DFT results

Ba$_{2}$SnTiO$_{6}$ (Fm$\bar{3}$m, #225) | DFT (PBE) (remark: doubtful: it includes the strain energy of another functional's geometry) | ΔH$_{f}$ -2.56 eV per atom
Ag$_{2}$AlBC$_{2}$ (P$\bar{6}$m2, #187) | MACE-MPA-0 (machine-learned potential) (remark: doubtful: it relaxed to a cell whose proportions differ from the given one's by over 8%) | ΔH$_{f}$ 0.76 eV per atom
NiGeC (F$\bar{4}$3m, #216) | DFT (r2SCAN) | ΔH$_{f}$ 1.11 eV per atom
Mg$_{3}$HgTe$_{4}$ (R3m, #160) | r²SCAN+rVV10 (remark: doubtful: it includes the strain energy of another functional's geometry) | ΔH$_{f}$ -0.80 eV per atom
ZrTiSi$_{2}$ (Cmmm, #65) | r²SCAN+rVV10 (remark: doubtful: it includes the strain energy of another functional's geometry) | ΔH$_{f}$ -0.52 eV per atom
Ru4RhCo3 (Pmm2) | SevenNet-l3i5 (machine-learned potential) | ΔH$_{f}$ 0.12 eV per atom
BaSrCa$_{2}$Sn$_{2}$ (Pmn2$_{1}$, #31) | PET-OMAD-S (machine-learned potential) | ΔH$_{f}$ -0.71 eV per atom
Ti$_{2}$NbCP$_{2}$ (P3m1, #156) | SevenNet-l3i5 (machine-learned potential) | ΔH$_{f}$ -0.99 eV per atom
CaRu$_{2}$P$_{2}$ (I4/mmm, #139) | PBE+D2 (remark: doubtful: it includes the strain energy of another functional's geometry) | ΔH$_{f}$ -1.00 eV per atom
Li$_{2}$MnCr$_{3}$O$_{8}$ (P6$_{3}$mc, #186) | DFT (PBEsol) (remark: doubtful: it includes the strain energy of another functional's geometry) | ΔH$_{f}$ -2.16 eV per atom
NbWS3Se (P3m1) | PBE+D3(BJ) | ΔH$_{f}$ -0.96 eV per atom
L11 CoPt, FM | DFT (PBEsol) | ΔH$_{f}$ -0.02 eV per atom; vs expt.: CoPt (P4/mmm): formation enthalpy = -26.8 kJ/mol (ordered)
In$_{3}$GaAs$_{4}$ (P$\bar{4}$3m, #215) | revPBE+D3 | ΔH$_{f}$ -0.29 eV per atom
Pb3S2Te (Cmmm) | r²SCAN+rVV10 | ΔH$_{f}$ -0.58 eV per atom
NbPt$_{2}$S$_{2}$Te$_{4}$ (P3m1, #156) | PBE+D3(BJ) | ΔH$_{f}$ -0.43 eV per atom
CaNTe3 (R-3) | DFT (r2SCAN) (remark: doubtful: it includes the strain energy of another functional's geometry) | ΔH$_{f}$ -0.17 eV per atom
CaMnAsBr (Pmm2) | MACE-MPA-0 (machine-learned potential) (remark: not the ground state) | ΔH$_{f}$ -0.77 eV per atom
In2SbAs (Ima2) | DFT (PBE) (remark: doubtful: it includes the strain energy of another functional's geometry) | ΔH$_{f}$ -0.15 eV per atom
Co2GeSi (P4/mmm) | AM05 | ΔH$_{f}$ -0.38 eV per atom
Pb$_{6}$S$_{3}$SeTe$_{2}$ (P3m1, #156) | PET-OMat-S (machine-learned potential) (remark: doubtful: it relaxed to a cell whose proportions differ from the given one's by over 8%) | ΔH$_{f}$ -0.39 eV per atom
SnGeSeTe (P4mm, #99) | SevenNet-l3i5 (machine-learned potential) | ΔH$_{f}$ -0.26 eV per atom
Sn$_{5}$Ge$_{3}$Si$_{2}$ (Cm, #8) | DFT (PBE) | ΔH$_{f}$ 0.08 eV per atom
beta-MnB | DFT (PBE) (remark: doubtful: it includes the strain energy of another functional's geometry) | ΔH$_{f}$ -0.51 eV per atom; vs expt.: formation enthalpy = -75.3 kJ/mol, or -0.39 eV/atom (orthorhombic, 298.15 K)
Pd$_{3}$Nb$_{2}$Se$_{8}$ (Pbam, #55) | optB88-vdW | ΔH$_{f}$ -0.60 eV per atom
Cu$_{2}$Co$_{2}$AsSb (P4mm, #99) | PET-OMat-S (machine-learned potential) | ΔH$_{f}$ -0.04 eV per atom
ScAl$_{5}$WO$_{12}$ (P1, #1) | DFT (PBE) | ΔH$_{f}$ -2.80 eV per atom
TiSiC$_{2}$ (P3m1, #156) | MACE-MPA-0 (machine-learned potential) | ΔH$_{f}$ -0.17 eV per atom
SnSi$_{5}$Ge$_{6}$ (P3m1, #156) | DFT (PBE) (remark: doubtful: it includes the strain energy of another functional's geometry) | ΔH$_{f}$ 0.10 eV per atom
cassiterite (SnO$_{2}$) | DFT (r2SCAN) | ΔH$_{f}$ -1.87 eV per atom; vs expt.: formation enthalpy = -577.63 kJ/mol (tetragonal, 298 K)
PbZnS2 (R-3m) | PET-MAD-S 1.6 (machine-learned potential) | ΔH$_{f}$ -0.65 eV per atom
ZrAu$_{2}$ (I4/mmm, #139) | DFT (PBEsol) | ΔH$_{f}$ -0.64 eV per atom
CoIr$_{3}$Sn$_{4}$ (R3, #146) | DFT (PBEsol) | ΔH$_{f}$ -0.07 eV per atom